DFT results

compound	symmetry	theory	highest LO frequency of the IR-active modes [1/cm]
Ge₂OF₄	Cc, no. 9	r²SCAN and r²SCAN+rVV10	969